Within r2SCAN-D4//PBE0-D3(BJ), the gas-phase reaction GaH3 + NH3 → GaH2(NH2) + H2 (remark: not checked against measurements) is found to have a ΔH_rxn at 298 K of -45.7 kJ/mol.

the gas-phase reaction CoCp(CO) + Si(OH)(CH3)(OSiH3)2 → CoH(OSi(CH3)(OSiH3)2)Cp(CO) (second reactant: a molecular model of a silanol beside a methyl; surface modeled: a low-k organosilicate) was studied in PBE0-D3(BJ)//ωB97X-D3(BJ) (remark: not checked against measurements), where its ΔrH(298 K) equals 26.5 kJ/mol.

the gas-phase reaction SiH3(SMe) → SiH2 + MeSH was studied in CCSD(T)//PBE0-D3(BJ) (remark: not checked against measurements), where its ΔH_rxn at 298 K equals 274.4 kJ/mol.

PtCl2(CO)2 + N2H4 → Pt(NH2NH)Cl(CO)2 + HCl (gas-phase protonolysis) was studied in ωB97M-V//ωB97X-D3(BJ) (remark: this method missed its lab check on transition metals' reaction enthalpies), where its ΔrH(298 K) equals 54.9 kJ/mol, its Gibbs free energy of reaction at 100 °C and 1 bar equals 60.4 kJ/mol, its Gibbs free energy of reaction at 200 °C and 1 bar equals 61.8 kJ/mol, its Gibbs free energy of reaction at 300 °C and 1 bar equals 62.9 kJ/mol and its Gibbs free energy of reaction at 400 °C and 1 bar equals 63.8 kJ/mol.

the gas-phase reaction Al(N(CH3)2)2(CH3) → Al(N(CH3)2)(CH3N)(CH3) + CH3 was studied in RPBE//PBE0-D3(BJ) (remark: not checked against measurements), where its ΔrH(298 K) equals 308.6 kJ/mol.

the gas-phase reaction GaCl2(NHEt) → GaHCl2 + HN=CHMe was studied in PBE0-D3(BJ) (remark: not checked against measurements), where its ΔH_rxn at 298 K equals 132.4 kJ/mol and its entropy of reaction at 298 K and 1 bar equals 158 J/(mol K).

Within CCSD(T)//ωB97X-D3(BJ), the abstraction reaction Si(CH3)4 + OH → Si(CH2)(CH3)3 + H2O in the gas phase is found to have a ΔrH(298 K) of -72.1 kJ/mol.

the gas-phase abstraction Ir(MeCp)(chd) + H → Ir(cyclo[CH2CHCHCHCHCH])(MeCp) + H2 (chd: 1,3-cyclohexadiene) was studied in PW6B95-D3(BJ)//ωB97X-D3(BJ) (remark: the same calculation in ωB97M-V missed its lab check on transition metals' reaction enthalpies), where its ΔrH(298 K) equals -65.1 kJ/mol.

the gas-phase reaction SiCl3(NHiPr) → SiCl3(NH2) + propene was studied in r2SCAN-D4//PBE0-D3(BJ) (remark: not checked against measurements), where its ΔH_rxn at 298 K equals 74.2 kJ/mol.

the gas-phase protolysis SiH3N(CH3)2 + N2H4 → SiH3NHNH2 + HN(CH3)2 was studied in r2SCAN-D4//ωB97X-D3(BJ), where its ΔrH(298 K) equals 0.9 kJ/mol.

the gas-phase reaction SiBr4 + NH3 → SiBr3(NH2) + HBr was studied in ωB97M-V//PBE0-D3(BJ), where its ΔH_rxn at 298 K equals 10.3 kJ/mol, its ΔG (298 K, 1 bar) equals 4 kJ/mol, its ΔG (500 K, 1 bar) equals -2 kJ/mol and its ΔG (700 K, 1 bar) equals -8 kJ/mol.

Within ωB97M-V//PBE0-D3(BJ), the gas-phase reaction Ru3(CO)12 → Ru3(CO)11 + CO (remark: this method missed its lab check) is found to have a ΔrH(298 K) of 186.4 kJ/mol.